Computed values

With r²SCAN-L, we obtain for L12 Ni3Sn an electronic density of states near the Fermi level (within about 0.4 eV) of 0.830 states/eV per atom.
With HSE06, we obtain for a neutral Sr-on-Ba antisite in BaSrZn2 (P4/mmm) (32-atom cell) an electronic density of states near the Fermi level (within about 0.4 eV) of 0.662 states/eV per atom.